Simulation summary

With r2SCAN meta-GGA, we obtain for Ca2ZnSnO5 in Cmc21 a one-dimensional r.m.s. amplitude of vibration of calcium atoms at 298 K of 0.092 Å, a one-dimensional r.m.s. amplitude of vibration of zinc atoms at 298 K of 0.081 Å, a one-dimensional r.m.s. amplitude of vibration of tin atoms at 298 K of 0.066 Å and a one-dimensional r.m.s. amplitude of vibration of oxygen atoms at 298 K of 0.085 Å. With r2SCAN+U, we obtain for CaNiP₂O₇ in P-1 (at T = 600 K) a grain-interior phonon thermal conductivity parallel to a at 100 nm grain size of 1.4 W/(m K), a single-grain lattice thermal conductivity κl (b axis, 100 nm grain) of 1.7 W/(m K) and an intragranular κ_lat along the c axis (grain size 100 nm) of 1.4 W/(m K). Calculations on n-type conduction in ZrSnS₃ in Pnma with r2SCAN + SOC (remark: The undoped crystal's own electrons and holes change the coefficient by 10 μV/K or more up to 10¹⁸ per cm³ at 900 K, and the second set's often at heavier doping and lower temperature too. Those values hang on the gap, and on giving electrons and holes the same relaxation time. r2SCAN usually makes a gap too narrow. HSE06 gives these bands a gap of 1.52 eV) yield a Seebeck coefficient α for a doping density of 1e+18/cm³ at 600 K of -664 uV/K, a Seebeck coefficient α for a doping density of 1e+19/cm³ at 600 K of -466 uV/K, a Seebeck coefficient α for a doping density of 1e+20/cm³ at 600 K of -268 uV/K and a Seebeck coefficient α for a doping density of 1e+21/cm³ at 600 K of -87 uV/K. Calculations on α-Mg2V2O7 in P21/c (at 600 K) with r2SCAN meta-GGA yield a 50% thermal conductivity accumulation frequency at 100 nm grain size of 82 cm⁻¹ and a 90% thermal conductivity accumulation frequency at 100 nm grain size of 209 cm⁻¹. Calculations on the Ba 3d5/2 core level of BaYCuSe₃ in Cmcm with HSE06 hybrid DFT yield a binding energy below the valence band edge of 775.57 eV. With r2SCAN meta-GGA, we obtain for Sc₃Co₂Si₃ in Cmcm an axial thermal expansivity (1/a)(da/dT) at room temperature of 7.0 10⁻⁶/K, a b-axis CTE at room temperature of 9.9 10⁻⁶/K and a lattice thermal expansion coefficient (1/c)(dc/dT) at room temperature of 9.2 10⁻⁶/K. With r2SCAN+rVV10, we obtain for TlBiTe2 in R-3m a vibrational free energy F_vib at T = 50 K of 10 meV atom⁻¹, a vibrational free energy F_vib at T = 100 K of -1 meV atom⁻¹, a vibrational free energy F_vib at T = 200 K of -39 meV atom⁻¹, a vibrational free energy F_vib at T = 298 K of -90 meV atom⁻¹, a vibrational free energy F_vib at T = 600 K of -290 meV atom⁻¹ and a vibrational free energy F_vib at T = 1000 K of -616 meV atom⁻¹. Calculations on Ac₂NiO₄ in I4/mmm (at T = 300 K) with r2SCAN+U yield a 50% thermal conductivity accumulation frequency at 100 nm grain size of 82 cm⁻¹ and a 90% thermal conductivity accumulation frequency at 100 nm grain size of 365 cm⁻¹.